r2SCAN+D3(BJ) gives monoclinic ordered Cs0.5K0.5BiO2 in C2, no. 5 a mean electron mass of 0.90 m_e. r2SCAN meta-GGA predicts that Ga2Al2P3Sb in C2 (remark: doubtful) has a mean electron mass of 0.30 m_e. r2SCAN meta-GGA predicts that monoclinic ordered Sr2.5Ca0.5Ga2As4 in C2, no. 5 has a mean electron mass of 0.34 m_e. AK13 gives GaAl4N5 in I4/m a mean electron mass of 0.54 m_e. r2SCAN+D3(BJ)-ATM gives monoclinic MgGeSb2O8 in C2/m, no. 12 a mean electron mass of 0.33 m_e. r2SCAN+D3(BJ) gives monoclinic ordered SbScSe1.5S0.5Te in Cm, no. 8 a mean electron mass of 0.62 m_e. HSE06+D3(BJ) gives monoclinic ordered SnS1.75Te0.25 in Pm, no. 6 a mean electron mass of 0.44 m_e. AK13 gives orthorhombic Mg2GaPN4 in Pmn21, no. 31 a mean electron mass of 0.37 m_e. WC predicts that monoclinic Ga4B2N4AsP in Cm, no. 8 (remark: doubtful) has a mean electron mass of 0.33 m_e. DFT (PBEsol) predicts that CsNbO3 in P4mm (remark: doubtful) has a mean electron mass of 0.48 m_e. r2SCAN meta-GGA predicts that trigonal CsLiSnBr6 in P312, no. 149 has a mean electron mass of 0.98 m_e. r2SCAN+D4 gives triclinic BaSrAgAuO4 in P-1, no. 2 a mean electron mass of 0.44 m_e. r2SCAN+D3(BJ) gives monoclinic LiH3SO in C2/m, no. 12 a mean electron mass of 0.51 m_e. DFT (PBEsol) gives rhombohedral KAlSe2 in R-3m, no. 166 a mean electron mass of 0.36 m_e. r2SCAN+rVV10 predicts that trigonal W2CrSe4Te2 in P3m1, no. 156 (remark: not the ground state; doubtful) has a mean electron mass of 1.67 m_e. GLLB-SC gives rhombohedral CaPbTe2 in R-3m, no. 166 a mean electron mass of 0.24 m_e. PBEsol+U gives SrGeTa2O8 in C2/m (remark: doubtful) a mean electron mass of 1.85 m_e. HSE06 hybrid DFT gives triclinic AgCuCdSnSe2S2 in P1, no. 1 a mean electron mass of 0.12 m_e. DFT (PBEsol) gives rhombohedral ordered Mg0.5Cd0.5SiS3 in R3, no. 146 a mean electron mass of 0.48 m_e. DFT (PBEsol) gives tetragonal RbK2TeF in P4/mmm, no. 123 a mean electron mass of 0.26 m_e. mBJ predicts that orthorhombic BeHgS2 in Pmc21, no. 26 has a mean electron mass of 0.28 m_e. DFT-LDA gives RhPTe in P213 a mean electron mass of 2.50 m_e. r2SCAN meta-GGA gives tetragonal Y2VSbO8 in I-4m2, no. 119 a mean electron mass of 1.04 m_e. r2SCAN+rVV10 predicts that rhombohedral Y2Ga2AlN5 in R-3m, no. 166 has a mean electron mass of 0.37 m_e. optB88-vdW gives Y2C3N6 in C2/m a mean electron mass of 0.78 m_e. PBEsol+D3(BJ) gives triclinic MgP4O8 in P-1, no. 2 (remark: doubtful) a mean electron mass of 7.10 m_e. mTASK gives trigonal Al6PAs4Sb in P3m1, no. 156 a mean electron mass of 0.37 m_e. vdW-DF3-opt1 gives rhombohedral Sc2YGaN4 in R3m, no. 160 a mean electron mass of 0.33 m_e. r2SCAN meta-GGA predicts that trigonal SrGa2Ge2O8 in P-3, no. 147 has a mean electron mass of 0.40 m_e. DFT (PBEsol) gives tetragonal ordered AlP0.4As0.6 in I-4m2, no. 119 (remark: doubtful) a mean electron mass of 0.32 m_e. DFT (PBEsol) gives tetragonal HfPtO4 in I41md, no. 109 a mean electron mass of 0.99 m_e. r2SCAN meta-GGA gives rhombohedral ordered K2Se0.5Te0.5 in R-3m, no. 166 a mean electron mass of 0.33 m_e.